Computed values

When HfZr2MoC2N2 [Pm] (2 + 2 superlattice) is calculated with MACE-MPA-0 (machine-learned potential), the formation energy is -0.72 eV/atom.
We ran MACE-MPA-0 (machine-learned potential) on Co2GeNiPdSi3 [No. 6] ((2,2) superlattice) and found that its formation energy is -0.45 eV/atom.
When InMgNb6 [No. 200] ((1,1) superlattice) is calculated with WC (remark: doubtful: it includes the strain energy of another functional's geometry), the formation energy is 0.16 eV/atom.
When CdHg2S2Te2Zn [No. 156] ((2,2) superlattice) is calculated with DFT-LDA, the formation energy is -0.30 eV/atom.
We ran DFT (PBEsol) on HfZrCr2C2N2 [P3m1] (1 + 1 superlattice) (remark: not the ground state) and found that its formation energy is -0.44 eV/atom.
We ran PBE+D3 on Al3Ga3As2Sb4 [Pm] (1 + 1 superlattice) and found that its formation energy is -0.23 eV/atom.
We ran MACE-MPA-0 (machine-learned potential) on NiVPt [P4/nmm] (1 + 1 superlattice) and found that its formation energy is 0.16 eV/atom.
When a sheet of Bi2S3 is calculated with DFT-LDA (remark: doubtful: it includes the strain energy of another functional's geometry), the formation energy is -0.40 eV/atom.
We ran PET-OMat-S (machine-learned potential) on GaIn2Sb3 [No. 119] and found that its formation energy is -0.11 eV/atom.
When Ta2NbVC4 [P-6m2] (1 + 1 superlattice) is calculated with AM05 (remark: doubtful: it includes the strain energy of another functional's geometry), the formation energy is -0.17 eV/atom.
When BiLi2S4Sb [No. 51] ((2,2) superlattice) is calculated with DFT (PBE), the formation energy is -0.65 eV/atom.
When a two-dimensional (2D) nanosheet of PtSeTe is calculated with PBE+D3(BJ), the formation energy is -0.17 eV/atom.
We ran r2SCAN+D3(BJ) on AsIn3PSb [No. 44] (remark: doubtful: it includes the strain energy of another functional's geometry) and found that its formation energy is -0.28 eV/atom.
We ran DFT (PBEsol) on CoNiPd [No. 156] and found that its formation energy is 0.08 eV/atom.
We ran optB86b-vdW on Co4Pd [No. 12] (remark: doubtful: it includes the strain energy of another functional's geometry) and found that its formation energy is 0.07 eV/atom.
We ran PET-OMat-S (machine-learned potential) on As2CrMnNi2 [No. 6] ((2,2) superlattice) and found that its formation energy is -0.14 eV/atom.
We ran DFT-LDA on InGaPSb [P3m1] and found that its formation energy is -0.06 eV/atom.
When YNi2 [Fd-3m] is calculated with revPBE (remark: doubtful: it includes the strain energy of another functional's geometry), the formation energy is -0.39 eV/atom.
When SeTeZn2 [No. 156] is calculated with PET-OMat-S (machine-learned potential), the formation energy is -0.57 eV/atom.
We ran DFT (PBEsol) on Zn2Cd2S2TeSe [P-421m] (2 + 2 superlattice) and found that its formation energy is -0.56 eV/atom.
When CdZnO2 [P3m1] is calculated with SevenNet-0 (machine-learned potential), the formation energy is -1.21 eV/atom.
When In2Ga2P2SbAs [Pmm2] (1 + 1 superlattice) is calculated with MACE-MPA-0 (machine-learned potential), the formation energy is -0.23 eV/atom.
When CdMgO2 [No. 115] is calculated with MACE-MPA-0 (machine-learned potential), the formation energy is -1.93 eV/atom.
We ran r2SCAN meta-GGA on TaHfVC2 [R3m] and found that its formation energy is -0.70 eV/atom.
We ran SCAN on Li2SSeV [No. 35] ((2,2) superlattice) (remark: doubtful: it includes the strain energy of another functional's geometry) and found that its formation energy is -1.04 eV/atom.
We ran MACE-MPA-0 (machine-learned potential) on AlGeLa2Pt4Si2 [No. 99] ((1,1) superlattice) and found that its formation energy is -1.09 eV/atom.
When LaNb2O8Sc [No. 8] is calculated with DFT (PBEsol), the formation energy is -3.09 eV/atom.
When MoS2Se2W [No. 187] ((2,2) superlattice) is calculated with DFT-LDA, the formation energy is -0.88 eV/atom.
We ran r2SCAN+rVV10 on STeW [No. 160] (remark: doubtful: it includes the strain energy of another functional's geometry) and found that its formation energy is -0.45 eV/atom.
We ran PW91 on BrIP2Ti4 [No. 187] ((2,2) superlattice) (remark: doubtful: it includes the strain energy of another functional's geometry) and found that its formation energy is -0.76 eV/atom.
When Cl6KTeTl [No. 216] ((1,1) superlattice) is calculated with DFT (PBE) (remark: doubtful: it includes the strain energy of another functional's geometry), the formation energy is -1.00 eV/atom.
We ran DFT (PBE) on AuNaO [No. 67] (remark: doubtful: it includes the strain energy of another functional's geometry) and found that its formation energy is -0.75 eV/atom.